First-principles data

AuCuSn2 (space group P3m1), Cd substituting for Sn (site 1 of 8), 1 in 24 by r2SCAN meta-GGA -> lattice parameter a 4.246 Å, unit-cell edge length c 21.15 Å, ⟨d⟩ from the doped site to its 6 NNs 2.804 Å, relative variation of the volume per atom -0.268 %
FeNa2Br4 (space group Cmmm), Te(Br) (4-fold site), 1 in 16 by r2SCAN meta-GGA (remark: doubtful: the smearing may have much effect on the result) -> lattice parameter a 8.450 Å, unit cell dimension b 11.70 Å, unit-cell edge length c 4.073 Å, ⟨d⟩ from the doped site to its 4 NNs 2.834 Å, relative variation of the volume per atom 2.017 %
AlGaS3 (space group Cmc21) by HSE06+D3 -> lattice parameter a 3.591 Å, unit cell dimension b 18.75 Å, unit-cell edge length c 5.856 Å, mass density 3.248 g/cc, mean NN distance 2.275 Å, mean interlayer distance 9.377 Å
ZnMgTe2 (space group Fdd2) by HSE06 hybrid DFT -> lattice parameter a 8.937 Å, unit cell dimension b 8.939 Å, unit-cell edge length c 12.54 Å, mass density 4.574 g/cc, mean NN distance 2.700 Å, mean separation ⟨d⟩ between zinc and its 4 closest neighbors 2.671 Å